Calculated properties

We ran r2SCAN on glassy aluminum lanthanum oxide (Al0.62La0.38O1.5) (remark: a learned potential made the glass) and found that its dielectric constant κ (static) is 14.244.